Calculated properties

formula, space group, method, result
HfZrO4, Pc, PET-OMAD-S+D3(BJ) (machine-learned potential), volume per atom 10.9 Å^3/atom
Hf3WFe8, No. 156, PET-OMat-S (machine-learned potential), elastic tensor component C44 62.01 GPa; Voigt-Reuss-Hill Poisson ratio ν_VRH 0.269; aggregate compressional wave velocity VP 4.206 km/s; shear sound speed (polycrystalline) 2.364 km/s; elastic-constant Debye temperature TD 329.6 K